Calculated properties

Sn3GeSi2N8 (Pm), +2% biaxial strain in the (100) plane by GGA-PBE -> energy relative to the unstrained cell 7.962 meV/atom, mean in-plane stress, positive in tension 4.687 GPa
WTeMo2O12 (#75), -1.5% equibiaxial strain in (100) by r²SCAN -> energy relative to the unstrained cell 6.103 meV/atom, mean in-plane stress, positive in tension -5.136 GPa
Al2Cu (P-3m1), +2.4% biaxial strain in the (0001) plane, other dimensions held by EAM (force field) -> energy relative to the unstrained cell 13.69 meV/atom, mean in-plane stress, positive in tension 6.350 GPa
wurtzite CuCl (#186), -1.5% equibiaxial strain in (0001) by GGA-PBE -> energy relative to the unstrained cell 2.311 meV/atom, mean in-plane stress, positive in tension -0.868 GPa
Pb3Zr2TiO9 (Cm), +2.25% uniaxial strain along [001], other dimensions held by GGA-PBE -> energy relative to the unstrained cell 4.187 meV/atom, uniaxial stress, positive in tension 4.165 GPa
hexagonal MoP, +1.2% equibiaxial strain in (0001) by SevenNet-l3i5 (machine-learned potential) -> energy relative to the unstrained cell 3.646 meV/atom, mean in-plane stress, positive in tension 3.315 GPa
CsCl-type CaTl, [001]–[110] shear strain: +1.12% by PET-OMat-S (machine-learned potential) -> energy relative to the unstrained cell 0.336 meV/atom, shear stress 0.314 GPa
NbAs (#109), +2% equibiaxial strain in (110), other strain components zero by GGA-PBEsol -> energy relative to the unstrained cell 17.05 meV/atom, mean in-plane stress, positive in tension 7.883 GPa
YSc2In2N5 (#166), +2% [1-100] uniaxial strain by MACE-MPA-0+D3(BJ) (machine-learned potential) -> energy relative to the unstrained cell 4.379 meV/atom, uniaxial stress, positive in tension 5.573 GPa
IrMoO5 (#38), +0.8% equibiaxial strain in (001) by SevenNet-0 (machine-learned potential) -> energy relative to the unstrained cell 2.278 meV/atom, mean in-plane stress, positive in tension 3.236 GPa
ordered In0.5Al0.5P (#160), +1% equibiaxial strain in (0001) by PET-OMat-S (machine-learned potential) -> energy relative to the unstrained cell 2.203 meV/atom, mean in-plane stress, positive in tension 1.462 GPa
HgCd2S2Se (#156), -0.8% equibiaxial strain in (0001) by PET-OMat-S (machine-learned potential) -> energy relative to the unstrained cell 0.985 meV/atom, mean in-plane stress, positive in tension -0.709 GPa
ordered Cd0.2Zn0.8Se (#119), -0.8% [110] uniaxial strain by Stillinger-Weber (force field) -> energy relative to the unstrained cell 0.295 meV/atom, uniaxial stress, positive in tension -0.497 GPa
ordered Na0.8Li0.2Br (#139), +1% [001] uniaxial strain by GGA-PBE -> energy relative to the unstrained cell 0.270 meV/atom, uniaxial stress, positive in tension 0.323 GPa
ordered SnSe0.5Te0.5 (#166), [1-100]–[0001] shear strain: +2.25% by GGA-PBE -> energy relative to the unstrained cell 2.065 meV/atom, shear stress 0.987 GPa
Sr2Sn2As3Cl3 (#8), -1.5% equibiaxial strain in (100) by rev-vdW-DF2 -> energy relative to the unstrained cell 2.041 meV/atom, mean in-plane stress, positive in tension -0.727 GPa
NbO2 (#88), +1.5% equibiaxial strain in (001), other strain components zero by GGA-PBEsol -> energy relative to the unstrained cell 7.039 meV/atom, mean in-plane stress, positive in tension 6.880 GPa
ordered Bi2Se0.5Te2.5, isolated sheet, uniaxial strain of -1% parallel to the shortest primitive vector by GGA-PBE -> energy relative to the unstrained cell 0.639 meV/atom, uniaxial stress, positive in tension -0.526 N/m
SiSn (P3m1), -1.5% biaxial strain in the (0001) plane by SevenNet-l3i5 (machine-learned potential) -> energy relative to the unstrained cell 3.772 meV/atom, mean in-plane stress, positive in tension -1.475 GPa
B20 CoSi, +2.4% equibiaxial strain in (111), other strain components zero by GFN1-xTB (tight binding) -> energy relative to the unstrained cell 16.43 meV/atom, mean in-plane stress, positive in tension 8.832 GPa
RuIr2NbO8 (#44), [100]–[010] shear strain: +1.5% by SevenNet-l3i5 (machine-learned potential) -> energy relative to the unstrained cell 0.146 meV/atom, shear stress 0.293 GPa
ScZnAlO4 (#160), -1% equibiaxial strain in (0001) by rigid-ion Morse (force field) -> energy relative to the unstrained cell 2.061 meV/atom, mean in-plane stress, positive in tension -3.163 GPa
marcasite FeS2 (Pnnm), +1.6% uniaxial strain along [001], other dimensions held by PET-OMat-S (machine-learned potential) -> energy relative to the unstrained cell 3.127 meV/atom, uniaxial stress, positive in tension 4.728 GPa
Ga2AlN3 (#71), -3% [100] uniaxial strain by PET-MAD-S 1.6 (machine-learned potential) -> energy relative to the unstrained cell 12.26 meV/atom, uniaxial stress, positive in tension -15.11 GPa
L12 Ni3Fe (#221), +0.8% equibiaxial strain in (110) by SevenNet-l3i5 (machine-learned potential) -> energy relative to the unstrained cell 1.589 meV/atom, mean in-plane stress, positive in tension 2.862 GPa
MoOS (#216), [001]–[110] shear strain: +5.4% by PET-OMat-S (machine-learned potential) -> energy relative to the unstrained cell 4.684 meV/atom, shear stress 1.710 GPa
Ge2Si (#119), +1% equibiaxial strain in (001) by GGA-PBEsol -> energy relative to the unstrained cell 1.785 meV/atom, mean in-plane stress, positive in tension 1.334 GPa
CuInSe2 (#156), +2% equibiaxial strain in (0001), other strain components zero by PET-MAD-S 1.6 (machine-learned potential) -> energy relative to the unstrained cell 7.913 meV/atom, mean in-plane stress, positive in tension 2.460 GPa
ordered ZnS0.5Te0.5 (#160), +1.5% [0001] uniaxial strain by GGA-PBE -> energy relative to the unstrained cell 1.352 meV/atom, uniaxial stress, positive in tension 1.353 GPa
Mg2CdZnS4 (#6), +2.25% equibiaxial strain in (010) by PET-OMAD-S (machine-learned potential) -> energy relative to the unstrained cell 7.087 meV/atom, mean in-plane stress, positive in tension 2.251 GPa
SnSi2O6 (C222), -2.4% uniaxial strain along [010] by MACE-MPA-0 (machine-learned potential) -> energy relative to the unstrained cell 1.570 meV/atom, uniaxial stress, positive in tension -1.222 GPa
ZnCdSeTe (P3m1), +1% biaxial strain in the (11-20) plane by PET-OMAD-S (machine-learned potential) -> energy relative to the unstrained cell 1.403 meV/atom, mean in-plane stress, positive in tension 0.807 GPa